r2SCAN shifted to the HSE06 gap gives the magnesium ruthenium hydride Mg₂RuH₄ (#63) a refractive index n (λ → ∞) of 2.43, a high-frequency relative permittivity of 5.90, an index of refraction at 589 nm of 2.61, a zero-frequency electronic birefringence Δn(0) of 0.225, an optical anisotropy Δn (589 nm) of 0.331 and a photon energy at which the direct absorption coefficient reaches 1 μm⁻¹ of 2.97 eV.

r2SCAN shifted to the HSE06 gap gives the barium zinc fluoride BaZn₂F₆ (#162) a refractive index n (λ → ∞) of 1.46, a high-frequency relative permittivity of 2.14, an index of refraction at 589 nm of 1.47, a zero-frequency electronic birefringence Δn(0) of 0.001, an optical anisotropy Δn (589 nm) of 0.001 and an Abbe number V_d of 93.

r2SCAN shifted to the HSE06 gap predicts that monoclinic NiP₂ has a refractive index n (λ → ∞) of 3.98, a high-frequency relative permittivity of 15.8, an index of refraction at 589 nm of 4.30, a zero-frequency electronic birefringence Δn(0) of 0.481, an optical anisotropy Δn (589 nm) of 0.717 and a photon energy at which the direct absorption coefficient reaches 1 μm⁻¹ of 1.50 eV.

r2SCAN shifted to the HSE06 gap predicts that the francium sodium lead fluoride FrNaPbF₆ (#149) has a refractive index n (λ → ∞) of 1.44, a high-frequency relative permittivity of 2.09, an index of refraction at 589 nm of 1.46, a zero-frequency electronic birefringence Δn(0) of 0.002, an optical anisotropy Δn (589 nm) of 0.002 and an Abbe number V_d of 48.

r2SCAN shifted to the HSE06 gap predicts that the yttrium molybdenum nitride YMoN₃ (#26) has a refractive index n (λ → ∞) of 2.92, a high-frequency relative permittivity of 8.55, an index of refraction at 589 nm of 3.19, a zero-frequency electronic birefringence Δn(0) of 0.348, an optical anisotropy Δn (589 nm) of 0.434 and a photon energy at which the direct absorption coefficient reaches 1 μm⁻¹ of 2.75 eV.

r2SCAN+rVV10 shifted to the HSE06 gap predicts that UCeH₂Br₄ (#187) has a refractive index n (λ → ∞) of 2.00, a high-frequency relative permittivity of 4.00, an index of refraction at 589 nm of 2.05, a zero-frequency electronic birefringence Δn(0) of 0.104, an optical anisotropy Δn (589 nm) of 0.122 and a photon energy at which the direct absorption coefficient reaches 1 μm⁻¹ of 2.57 eV.

r2SCAN shifted to the HSE06 gap gives the magnesium iridium tantalum oxide MgIrTaO₆ (#102) a refractive index n (λ → ∞) of 2.66, a high-frequency relative permittivity of 7.08, an index of refraction at 589 nm of 3.34, a zero-frequency electronic birefringence Δn(0) of 0.013, an optical anisotropy Δn (589 nm) of 0.025 and a photon energy at which the direct absorption coefficient reaches 1 μm⁻¹ of 1.65 eV.

r2SCAN shifted to the HSE06 gap predicts that Ba2SrTeO6 (R-3) has a refractive index n (λ → ∞) of 1.87, a high-frequency relative permittivity of 3.49, an index of refraction at 589 nm of 1.90, a zero-frequency electronic birefringence Δn(0) of 0.012, an optical anisotropy Δn (589 nm) of 0.013 and an Abbe number V_d of 47.

r2SCAN+rVV10 shifted to the HSE06 gap predicts that CsRb2K3Cl6 (C2/m) has a refractive index n (λ → ∞) of 1.55, a high-frequency relative permittivity of 2.41, an index of refraction at 589 nm of 1.57, a zero-frequency electronic birefringence Δn(0) of 0.001, an optical anisotropy Δn (589 nm) of 0.002 and an Abbe number V_d of 50.

r2SCAN+rVV10 shifted to the HSE06 gap gives FrNa2PS4 (I-42m) a refractive index n (λ → ∞) of 1.94, a high-frequency relative permittivity of 3.75, an index of refraction at 589 nm of 1.99, a zero-frequency electronic birefringence Δn(0) of 0.012, an optical anisotropy Δn (589 nm) of 0.013 and an Abbe number V_d of 24.

r2SCAN shifted to the HSE06 gap predicts that Mg8Sn3Ge (Pm-3m) has a refractive index n (λ → ∞) of 3.93, a high-frequency relative permittivity of 15.4, an index of refraction at 589 nm of 5.63, a photon energy at which the direct absorption coefficient reaches 1 μm⁻¹ of 1.57 eV, a calculated offset of the absorption onset above the band gap of 1.20 eV and a photon energy at which the direct absorption coefficient reaches 10 μm⁻¹ of 2.16 eV.

r2SCAN+U shifted to the HSE06 gap predicts that the potassium copper nickel fluoride K₂Cu₂NiF₆ (#12) has a refractive index n (λ → ∞) of 1.57, a high-frequency relative permittivity of 2.48, an index of refraction at 589 nm of 1.60, a zero-frequency electronic birefringence Δn(0) of 0.102, an optical anisotropy Δn (589 nm) of 0.124 and an Abbe number V_d of 25.